DFT results

According to Boltzmann equation in PET-MAD, on a structure that the potential relaxed and DFT didn't, orthorhombic LiBaLuO$_3$ in Cmcm, orthorhombic (temperature: 400, grain: 100) has an off-diagonal share of the lattice thermal conductivity at 400 K in an MLIP-based BTE calculation of 10 %, a Γ$_{4ph}$/Γ$_{total}$ of heat-carrying modes (400 K, BTE, ML potential) of 9 %, a phonon mean-free-path at a normalised accumulated thermal conductivity of 0.5 at 400 K (Peierls–Boltzmann equation, ML interatomic potential) of 8.8 nm and a mean LTC in 100 nm grains at 400 K from Boltzmann transport calculations using a machine-learned force field of 2.73 W m-1 K-1.